[HSE06] As5Ga2In4P (space group C2), neutral vacant indium site (VIn) (next to 4 As), 36-atom cell, μi = μi(pure element) (remark: doubtful: it includes the strain energy of another functional's geometry): formation energy = 4.07 eV
[r2SCAN] Ag4Al7 (space group P1), neutral vacant silver site (VAg) (site 4 of 4), Al-rich environment, 33 atoms per supercell: formation energy = 0.62 eV
[HSE06] CaLa4Se5 (space group I4/m), neutral antisite calcium on the lanthanum sublattice (CaLa), 30-atom cell, μi = μi(pure element) (remark: doubtful: it includes the strain energy of another functional's geometry): formation energy = 0.15 eV
[LDA] Zr5Si2As (space group Fmmm), neutral Si interstitial, 32-atom cell, from the pure elements (remark: doubtful: it includes the strain energy of another functional's geometry): formation energy = 1.35 eV